The O primary knock-on atom (PKA) in InGaZnO4 (layered, Ga/Zn-ordered structure, axes b < a < c, bonded to 2 Ga and 2 Zn, 182-atom cell at 0 K, kicked about 3° off [-100], 58° from pointing at a bonded neighbour, on a line that passes 0.5 Å from the Ga atom 3.9 Å ahead, one trajectory after a recoil of 24.8 eV) was studied in r2SCAN molecular dynamics (remark: may be off, as a trajectory didn't conserve energy well), where its potential energy relative to the perfect crystal at 314.54 fs equals 11.96 eV and its potential energy relative to the perfect crystal at 468.28 fs equals 10.36 eV.
Within r2SCAN+rVV10//rev-vdW-DF2, CH3OH adsorbed on Ir(211) precovered with 1.6 (MeCp) per nm² (1.82 nm² cell) (remark: the same calculation in rev-vdW-DF2 missed its lab check on clean surfaces; the clean surface's cell may differ in width) is found to have a shift in adsorption energy vs. the clean surface (positive if weaker) of 0.14 eV.
Within TASK, Ge on Si's site near the interface of SiO2 on Si0.5Ge0.5(001) strained to Si (distance to interface 1 = 5.8 Å, in a-SiO2, O coordination number 4) (remark: one site in one model; shallow levels aren't counted) is found to have a q (E_VBM ≤ EF ≤ E_CBM, Si0.5Ge0.5) of 0.00 e.
Within DFT (r2SCAN), dissolved K in MoP (space group P-6m2) (rich limits set by the pure elements or spontaneous vacancies, ignoring other compounds) (remark: this method missed its lab check; this route is in doubt) is found to have an equilibrium activation energy Q for diffusion via Mo vacancies in the Mo-rich limit, measured from its lowest-energy site of 5.86 eV and an equilibrium activation energy Q for diffusion via Mo vacancies in the P-rich limit, measured from its lowest-energy site of 4.44 eV.
Within r2SCAN on HSE06 geometries, a sulfur substitutional (S_{C}) in diamond (C) (charge +1, spin 1/2, about C3v symmetry, nucleus: S with 4 C at 1.69 to 1.82 Å, part of the defect and with the most spin) (remark: the isotropic part lacks core polarization) is found to have a ³³S hfcc a_iso of 68.0 MHz and a ³³S axial hyperfine coupling constant b (where A∥ = a + 2b) of 34.0 MHz.
Within rev-vdW-DF2//r2SCAN+rVV10, the reaction Zr* + 4 F* + 4 HBr(g) → Zr vacancy + ZrBr4(g) + 4 HF(g) at a top Zr atom (originally bonded to 6 F) on beta-ZrF4 (-111) (lateral cell area of 1.80 nm²) (remark: r2SCAN+rVV10 missed its lab check on which materials etch) is found to have an overall reaction energy, normalised to the number of atoms removed of 2.87 eV.
AlH3(N(CH3)3) adsorbed on Al-terminated RuAl(100) precovered with 7.4 CO per nm² (simulation cell of 1.07 nm² in the surface plane) was studied in rev-vdW-DF2, where its nearest-neighbor distance from adsorbate Al to surface Al equals 2.63 Å, its shortest interfacial Al–Ru bond, adsorbate Al to surface Ru equals 2.79 Å, its shortest interfacial H–Al bond, adsorbate H to surface Al equals 1.74 Å, its aluminum–nitrogen bond length in the adsorbate equals 2.09 Å, its carbon–nitrogen bond length in the adsorbate equals 1.49 Å and its longest Al–H bond in the adsorbed species equals 1.81 Å.
CH4 on zinc-blende ZnS(110) covered by one H2S per top-layer Zn, one third dissociated to SH + H (undissociated, 0.82 molecules/nm²) was studied in ωB97M-V//r2SCAN+rVV10 (remark: not checked against measurements), where its adsorption energy E_ads (negative = exothermic) equals -0.20 eV.
The reaction Si2H6(g) → SiH3* + SiH3* (dissociative adsorption; SiH3 goes to the N atom and SiH3 to the Al atom) at two bonded surface atoms (bare Al and bare N) on clean AlN(10-10) surface (periodic cell with a 1.23 nm² cross section) was studied in HSE06-D3(BJ)//r2SCAN+rVV10 (remark: its k-points omit Γ, so the gap may be too wide; other bonds change too), where its theoretical E_LUMO − E_HOMO of the thin slab in the TS configuration (surface states counted) equals 3.67 eV.
Sn on La's site in hexagonal La2O3 (space group P-3m1) (charge -2, spin 1/2, about C1 symmetry, nucleus: Sn with 3 O at 2.27 to 2.31 Å, part of the defect and with the most spin) was studied in hybrid DFT (HSE06) (remark: this charge is never the stable one; the isotropic part lacks core polarization), where its a_iso(¹¹⁹Sn) equals 864 MHz and its anisotropic ¹¹⁹Sn hyperfine coupling constant b (A∥ = a + 2b) equals -407 MHz.
Within rev-vdW-DF2//r2SCAN+rVV10, the ligand transfer Cl* + Zn(C2H5)2 → C2H5* + ZnCl(C2H5), which hands C2H5 to a top Hf atom (originally bonded to 4 O and 3 Cl) on chlorinated (-111) facet of m-HfO2 carrying 9.2 Cl per square nanometre (lateral cell area of 1.31 nm²) (remark: not checked against measurements; includes the strain of a crowded layer) is found to have a ΔE (separated reactants → separated products, most stable surface structure found) of 0.39 eV.
Within HISS + transition-state theory with a kT/h prefactor, V_O near the m-HfO2(001)/a-SiO2 interface (6.0 Å into the amorphous SiO2 from interface 1, total charge 0, reaction: Si-Si + HCl → Si-Cl + H-Si) (remark: one path at one site in one model; the reactants have a lower arrangement; not checked against measurements) is found to have an order of magnitude, log10(k/s⁻¹), of the forward rate with zero-point vibrational energy correction at 125 °C of -4.2 and an order of magnitude, log10(k/s⁻¹), of the forward rate with zero-point vibrational energy correction at 400 °C of 3.0.
Within rev-vdW-DF2, the reaction CCN* → CN* + C* on Pt(111) is found to have a transition-state C–C bond length for the bond being broken of 1.88 Å, an imaginary frequency of the transition state (magnitude, rigid slab) of 342 cm^-1, a net charge on the adsorbate at the saddle point (Bader partitioning) of -0.44 e and a ZPVE correction to the forward barrier height of -0.06 eV.
Within rev-vdW-DF2, the inward-diffusion transition state of O at the Si-terminated tetragonal WSi2(112) surface (O overlayer of 4.8 nm⁻² (4/cell), least-bound adatom between its lowest-energy sites at depth ≤ 2.15 Å and at 2.15–4.3 Å, the rest remaining on the surface) is found to have an O vib. freq. (fixed host, lower of 2 modes ⊥ to path) of 421 cm^-1 and a ν⊥(O) (higher of two modes perpendicular to the path, fixed host) of 626 cm^-1.
the aqueous cleavage of the Si-N bond of Si(NH2)2(OH)-NHSiH3 (a cluster model of silicon nitride) by acid hydrolysis with H3O⁺ (2 further explicit waters, etchant at 1 mol/L, associative path) was studied in ωB97M-V/SMD//B3LYP-D4 (remark: this method missed its lab check), where its free energy of the pre-reaction complex with respect to the isolated reactants at 25 °C equals -28.0 kJ/mol, its relative Gibbs energy of TS1 (Si-O formation, 25 °C, separated reactants taken as zero) equals -11.6 kJ/mol, its relative Gibbs energy of intermediate 1 (adduct, 25 °C, separated reactants = 0) equals -21.8 kJ/mol, its ΔG(separated reactants → TS2) at 25 °C with 3 H transfers in TS2 equals -9.3 kJ/mol, its free energy of intermediate 2 (an adduct) with respect to the isolated reactants at 25 °C equals -76.6 kJ/mol and its ΔG(INT3, adduct) vs. separated reactants at 25 °C equals -41.5 kJ/mol.
Ga on Si's site next to Ti on Si's site in 4H-SiC (space group P63mc) (4H polytype, charge 0, spin 1/2, on the hexagonal site of Si and the quasi-cubic site of Si, about Cs symmetry, nucleus: Si with 4 C at 1.85 to 1.90 Å, 1.85 Å from the atom with the most spin, mean of 2 alike) was studied in PBEsol on HSE06 geometries (remark: probably depends on the cell's size; the isotropic part lacks core polarization), where its isotropic HFCC of ²⁹Si equals 6.61 MHz and its ²⁹Si anisotropic hyperfine parameter b (with A∥ = a + 2b) equals -0.31 MHz.
the surface obtained by adsorbing 0.8 HBr per nm² on the bare (001) face of anatase TiO2 (lateral cell area of 1.28 nm²) was studied in r2SCAN+rVV10 (remark: a rebuilt layer, which a real surface needn't reach; the starting surface has a lower form), where its mean QTAIM (Bader) atomic charge in the starting surface, surface Ti subsequently bonded to 1 added Br equals 2.29 e, its average Bader charge on surface Ti atoms with 1 added Br, after surface modification equals 2.23 e, its mean Ti–O back-bond length before modification, for back bonds that stay intact, surface Ti bonded to 1 of the added Br equals 1.945 Å and its ⟨d(Ti–O)⟩ of the intact back bonds after modification for surface Ti bonded to 1 of the added Br atoms equals 1.855 Å.
the reaction Al(CH3CH(CH2)CH3)2(EtCp)* → Al(CH3CH(CH2)CH3)(EtCp)* + CH3CH(CH2)CH3* on Al-terminated Ni2Al3(10-11) was studied in RPBE//rev-vdW-DF2 (remark: the barrier may be too low, as DFT didn't follow the whole path), where its transition-state level on the energy profile, with the gas-phase reactant as zero equals 0.43 eV.
Within ωB97M-V//ωB97X-D3(BJ), the product complex of the gas-phase protolysis TaCp(CO)4 + HBr → TaBr(CO)4 + CpH (singlet spin state) (remark: not checked against measurements) is found to have a H_rel (298 K, separated reactants as zero) of 35.9 kJ/mol.
V_Ga near the SiO2/GaN interface on the polar faces of GaN (GaN side of interface 1, the Ga-face (0001) of GaN facing SiO2, 5.9 Å in, 4 N neighbours) was studied in hybrid DFT (HSE06) (remark: one site in one model; the defect moves or rebonds away from this site), where its total spin moment in charge state +4 equals 1 μB, its smallest N-N interatomic distance across the vacant site (charge state +4) equals 1.26 Å and its highest Hirshfeld atomic spin density, on N, q = +4 equals 0.76 μB.
Within DFT (r2SCAN), polar orthorhombic ZrO2 (Pca2₁) with N on 3.12% of anion sites, charge-compensated by vacancies on 1.56% of O sites ((111) film, -2% biaxial strain, Zr32O61N2 supercell, uniform switching with polar and spacer layers exchanging roles) (remark: the same calculation in r2SCAN+rVV10 missed its lab check; real films switch at far lower fields) is found to have a forward-switching intrinsic Ec, from the steepest gradient of the energy–polarization path of 8.4 MV/cm and an intrinsic switching field from the maximum slope of the energy path, backward of 3.7 MV/cm.
The reaction O-La(C5H5)2* + O3 → O-La(C5H5)(C5H5O3)* (oxidant's insertion; following O-H* + LaCp3 → O-La(C5H5)2* + CpH; the grafted La is bonded to two O and two OH of the surface) on alpha-cristobalite SiO2 (101) surface, single silanol coverage 4.9 /nm² (1.63 nm² slab cell) was studied in rev-vdW-DF2//r2SCAN+rVV10 (remark: not checked against measurements), where its reaction energy at the most stable site found, from separated reactants to product equals -0.91 eV.
Within rev-vdW-DF2, the SiCl4 adsorbate on a C54-type TiSi2(111) slab with Si termination and 3.7 preadsorbed N(CH3)2 per nm² (simulation cell of 1.36 nm² in the surface plane) (remark: this method missed its lab check on clean surfaces) is found to have an E_ads (negative if bound) of -0.35 eV and a shift in adsorption energy vs. the clean surface (positive if weaker) of 0.03 eV.
Within optB88-vdW//rev-vdW-DF2, the reaction CH3OH* → CH2OH* + H* on Ru(0001) precovered with 1.9 chd per nm² (1.59 nm² cell, chd: 1,3-cyclohexadiene) (remark: the same calculation in rev-vdW-DF2 missed its lab check on clean surfaces' barriers) is found to have an activation energy from the adsorbed reactant of 0.90 eV and a reverse reaction barrier with respect to separately adsorbed products of 0.83 eV.